DFT results

We ran PBEsol on rhombohedral ordered AlAs<sub>0.25</sub>Sb<sub>0.75</sub> (No. 160) and found that its average electron effective mass is 0.10 m_e. When tetragonal Rb<sub>4</sub>TlBr<sub>5</sub> (No. 79) is calculated with PBEsol, the average electron effective mass is 0.58 m_e. When BiGaO3 (Cm) is calculated with MGGAC, the average electron effective mass is 0.39 m_e. When trigonal Cs<sub>2</sub>SnH<sub>6</sub> (No. 164) is calculated with PBEsol, the average electron effective mass is 0.37 m_e. We ran PBEsol on KHI2 (I4/mcm) (remark: doubtful) and found that its average electron effective mass is 0.29 m_e. We ran LDA+U on rhombohedral MgLa<sub>2</sub>SiO<sub>6</sub> (No. 148) and found that its average electron effective mass is 0.88 m_e. When rhombohedral Li<sub>4</sub>CaSb<sub>2</sub> (No. 166) is calculated with r2SCAN, the average electron effective mass is 0.38 m_e. When monoclinic ordered Cd<sub>0.5</sub>Mg<sub>0.5</sub>S<sub>0.5</sub>Se<sub>0.5</sub> (No. 6) is calculated with r2SCAN, the average electron effective mass is 0.21 m_e. We ran HSE06 on tetragonal MgWO<sub>4</sub> (No. 88) and found that its average electron effective mass is 1.19 m_e. We ran r2SCAN on rhombohedral BaSnTe<sub>2</sub> (No. 166) and found that its average electron effective mass is 0.23 m_e. We ran SCAN+rVV10 on Ba2PbS3 (P-3m1) and found that its average electron effective mass is 0.39 m_e. We ran r2SCAN+D3(BJ)-ATM on trigonal RbMgSbBr<sub>6</sub> (No. 149) (remark: doubtful) and found that its average electron effective mass is 1.12 m_e. We ran OFR2 on tetragonal ordered TiPtSn<sub>0.25</sub>Si<sub>0.75</sub> (No. 121) (remark: doubtful) and found that its average electron effective mass is 0.63 m_e. When monoclinic CaThBr<sub>6</sub> (No. 12) is calculated with rev-vdW-DF2 (remark: doubtful), the average electron effective mass is 2.12 m_e. We ran PBEsol on PbAlBHfSe6 (R3) and found that its average electron effective mass is 0.31 m_e. We ran PBEsol+D3(BJ) on tetragonal Cs<sub>2</sub>AlH<sub>5</sub> (No. 123) and found that its average electron effective mass is 0.51 m_e. When orthorhombic MgSn<sub>3</sub>O<sub>4</sub> (No. 38) is calculated with rVV10, the average electron effective mass is 0.34 m_e. We ran LDA on Ba2CaSe3 (P-3m1) and found that its average electron effective mass is 0.37 m_e. When trigonal Sn<sub>2</sub>PtS<sub>6</sub> (No. 164) is calculated with SCAN+rVV10, the average electron effective mass is 0.47 m_e. We ran r2SCAN on tetragonal Sr<sub>4</sub>PbO<sub>5</sub> (No. 79) and found that its average electron effective mass is 0.76 m_e. When monoclinic ordered AuAlSe<sub>0.5</sub>S<sub>1.5</sub> (No. 5) is calculated with r2SCAN, the average electron effective mass is 0.34 m_e. When orthorhombic PtSiS (No. 29) is calculated with GLLB-SC, the average electron effective mass is 0.25 m_e. When orthorhombic ordered BaS<sub>0.25</sub>Se<sub>0.75</sub> (No. 65) is calculated with LDA (remark: doubtful), the average electron effective mass is 0.41 m_e. We ran r2SCAN+rVV10 on monoclinic Cd<sub>3</sub>NCl<sub>2</sub>I (No. 6) and found that its average electron effective mass is 0.21 m_e.